Simulation summary

Calculations on the BCl₃ + CH₃SH → BCl₂SCH₃ + HCl TS (protolysis, gas phase) (via the spin-singlet route) with ωB97X-D3(BJ) yield a magnitude of the imaginary frequency of 993 cm-1 and a total Hirshfeld charge on the first reactant's atoms of -0.22 e.